Calculated properties

SOGGA run on monoclinic Cu2AuAg6Sn3 (C2/m) (remark: doubtful: the cell and its end members may not have kept one structure) finished: energy of mixing ΔE_mix (reference states: AuAg2Sn and CuAg2Sn, both in space group P4/mmm) = 5.729 meV atom⁻¹
PET-OMAD-S (machine-learned potential) run on monoclinic CuAu2Ag6Sn3 (C2/m) (remark: doubtful: the cell and its end members may not have kept one structure) finished: energy of mixing ΔE_mix (reference states: AuAg2Sn and CuAg2Sn, both in space group P4/mmm) = 3.642 meV atom⁻¹